DFT results

1. hexagonal CsSb₄O₆Cl (P6/mmm): r2SCAN+rVV10 distance to the next valence band 0.02 eV
2. tetragonal HoOCl (P4/nmm): DFT-r2SCAN distance to the next valence band 0.00 eV
3. monoclinic Na₂HfSe₂S (C2/m): DFT-r2SCAN distance to the next valence band 0.03 eV
4. monoclinic Pb₄SeCl₆ (Cm): r2SCAN+rVV10 distance to the next valence band 0.19 eV
5. triclinic C₁₂H₂₀MgN₂ (P1̄): r2SCAN+rVV10 distance to the next valence band 0.09 eV
6. orthorhombic C₄H₅N₃ (Cmc2₁): r2SCAN+rVV10 distance to the next valence band 0.00 eV
7. tetragonal Cs₇Cd₃Br₁₃ (I4/mcm): r2SCAN+rVV10 distance to the next valence band 0.00 eV
8. rhombohedral LuZnPO (R3̄m): DFT-r2SCAN distance to the next valence band 0.00 eV